Computed values

Formula, Symmetry, Case, Functional, Remark, Electron affinity χ [eV]
orthorhombic SrSnO3(001), #62, slab thickness = 5.7 Å, HSE06, -, 2.5
RbAuSeS2(100), #15, slab thickness = 12.1 Å, LDA, "doubtful: the cells may differ in a second way, such as a distortion that only some of them made, so their differences needn't come from the stated change", 3.6
Mg2GeO4, Pbam, "(010) surface, 9.0 Å film", r²SCAN, -, 2.8
InGa2BAs4(11-20), #160, slab thickness = 7.8 Å, r2SCAN+D3(BJ), -, 4.0
FrNa2P(100), #59, slab thickness = 5.0 Å, r²SCAN, -, 1.9
HgGaTeI, #156, "2D sheet, 3-layer-thick film", r2SCAN+D3(BJ), doubtful, 3.7
Cs2ThCl6, Fm-3m, "(111) surface, 18.5 Å film", TASK, -, 1.7
CsAgCl2, -, "(001)-oriented film, ≈11 Å thick, Ag → Au substitution at the outermost Ag sites", optB88-vdW, -, 3.9
ordered PbS0.4Se0.6(010), #71, slab thickness = 12.1 Å, r²SCAN, -, 3.1
Ba2RuO2Se2, C2/m, "(010) surface, 4.0 Å film", HSE06, -, 2.9
Y2OS2(001), #14, slab thickness = 6.7 Å, LDA, -, 3.8
Mg2Pb2Se3Te(010), #1, slab thickness = 8.3 Å, GGA-PBEsol, -, 3.6
SrMg2F6, P-31m, "(10-11) surface, 13.6 Å film", HSE12, -, 1.2
Ge4S2SeTe, P21/m, "(010) surface, 3.9 Å film", HSE06, -, 3.8
Ca2SF2, -, "(11-20) film, about 10 Å thick (on the ordered crystal's own axes)", GGA-PBEsol, -, 1.5
RuAsSe(110), #14, slab thickness = 8.2 Å, HISS, -, 4.6
KCrS2, P-3m1, "(10-10) surface, 12.4 Å film", SCAN+rVV10, -, 3.0
InGaBi2, I-42d, "(110) surface, 4.6 Å film", r2SCAN+rVV10, -, 3.7
ordered Mg0.5Cd0.5Te(11-20), #160, slab thickness = 9.2 Å, GGA-PBEsol, -, 3.7
Y2Cu2O5(010), #12, slab thickness = 5.8 Å, r²SCAN, -, 4.1
Bi2Sb2S3Te3, #10, "2D sheet, 1-layer", rVV10, -, 5.1
Cd4ZnS4Se(010), #44, slab thickness = 6.1 Å, HSE06, -, 3.7
In2Ga2AlN5(100), #5, slab thickness = 7.4 Å, MS1, -, 3.7
Nowotny–Juza LiZnAs(110), -, slab thickness = 4.2 Å, HSE06, -, 2.5